DFT results

We ran r2SCAN on Ti$_{5}$Co$_{4}$Ir (space group P4/mmm, no. 123) and found that its average volume of titanium atoms by Bader partitioning is 9.7 Å³, its average volume of cobalt atoms by Bader partitioning is 16.7 Å³ and its average volume of iridium atoms by Bader partitioning is 21.3 Å³.
When CaLaNi$_{4}$ (space group F-43m, no. 216) is calculated with r2SCAN, the average volume of calcium atoms by Bader partitioning is 12.1 Å³, the average volume of lanthanum atoms by Bader partitioning is 20.1 Å³ and the average volume of nickel atoms by Bader partitioning is 15.3 Å³.
We ran r2SCAN on MnCoNiSb (space group F-43m, no. 216) and found that its average volume of manganese atoms by Bader partitioning is 11.2 Å³, its average volume of cobalt atoms by Bader partitioning is 12.7 Å³, its average volume of nickel atoms by Bader partitioning is 12.8 Å³ and its average volume of antimony atoms by Bader partitioning is 18.9 Å³.
When HfAuZn$_{2}$ (space group Cmcm, no. 63) is calculated with r2SCAN, the average volume of hafnium atoms by Bader partitioning is 15.2 Å³, the average volume of gold atoms by Bader partitioning is 23.0 Å³ and the average volume of zinc atoms by Bader partitioning is 14.2 Å³.
We ran r2SCAN on RaSrO$_{2}$ (space group R-3m, no. 166) and found that its average volume of radium atoms by Bader partitioning is 27.2 Å³, its average volume of strontium atoms by Bader partitioning is 17.8 Å³ and its average volume of oxygen atoms by Bader partitioning is 17.8 Å³.
When Y$_{3}$Rh$_{4}$Zn (space group R-3m, no. 166) is calculated with r2SCAN, the average volume of yttrium atoms by Bader partitioning is 13.8 Å³, the average volume of rhodium atoms by Bader partitioning is 22.4 Å³ and the average volume of zinc atoms by Bader partitioning is 14.4 Å³.
When LaCu$_{5}$Au$_{7}$ (space group Imm2, no. 44) is calculated with r2SCAN, the average volume of lanthanum atoms by Bader partitioning is 19.5 Å³, the average volume of copper atoms by Bader partitioning is 11.8 Å³ and the average volume of gold atoms by Bader partitioning is 19.5 Å³.
We ran r2SCAN on TlInGeF$_{6}$ (space group P3m1, no. 156) and found that its average volume of thallium atoms by Bader partitioning is 27.6 Å³, its average volume of indium atoms by Bader partitioning is 26.3 Å³, its average volume of germanium atoms by Bader partitioning is 5.5 Å³ and its average volume of fluorine atoms by Bader partitioning is 14.2 Å³.
We ran r2SCAN on Hf$_{3}$Co$_{4}$Si$_{4}$ (space group Immm, no. 71) and found that its average volume of hafnium atoms by Bader partitioning is 12.9 Å³, its average volume of cobalt atoms by Bader partitioning is 12.8 Å³ and its average volume of silicon atoms by Bader partitioning is 15.2 Å³.
We ran r2SCAN on MgCoZn$_{2}$ (space group I4/mmm, no. 139) and found that its average volume of magnesium atoms by Bader partitioning is 5.3 Å³, its average volume of cobalt atoms by Bader partitioning is 17.2 Å³ and its average volume of zinc atoms by Bader partitioning is 16.2 Å³.
When C$_{22}$H$_{16}$Cd$_{3}$N$_{30}$S$_{6}$ (space group P-1, no. 2) is calculated with r²SCAN+rVV10, the average volume of cadmium atoms by Bader partitioning is 16.2 Å³, the average volume of carbon atoms by Bader partitioning is 9.3 Å³, the average volume of nitrogen atoms by Bader partitioning is 14.4 Å³, the average volume of hydrogen atoms by Bader partitioning is 5.5 Å³ and the average volume of sulfur atoms by Bader partitioning is 31.2 Å³.
We ran r2SCAN on Rb$_{4}$Cd$_{3}$F$_{10}$ (space group I4/mmm, no. 139) and found that its average volume of rubidium atoms by Bader partitioning is 25.9 Å³, its average volume of cadmium atoms by Bader partitioning is 13.6 Å³ and its average volume of fluorine atoms by Bader partitioning is 15.9 Å³.